formula; system; functional; remark; result
a-SiO2/a-InGaZnO4 interface with a nearby oxygen vacancy; z = 5.6 Å into a-SiO2 (z = 0 at interface 2), bonding neighbors: 2 Si; TASK; "one site in one model; not converged with the cell's size; the same calculation in HSE06 missed its lab check"; Fermi level above the amorphous InGaZnO4 VBM at which charge states +2 and 0 have equal formation energy 1.41 eV
interstitial-type H defect near the boundary of non-crystalline Al2O3 on non-crystalline InGaZnO4; amorphous InGaZnO4 layer, 2.1 Å away from interface 1, bonded to 1 oxygen when the charge is +1 and to 1 zinc when it is -1; r2SCAN; "one site in one model; one charge is only metastable; the same calculation in HSE06 missed its lab check"; "Fermi level above the amorphous InGaZnO4 VBM at which charge states +1 and 0 have equal formation energy 4.99 eV; Fermi level above the amorphous InGaZnO4 VBM at which charge states +1 and -1 have equal formation energy 2.96 eV"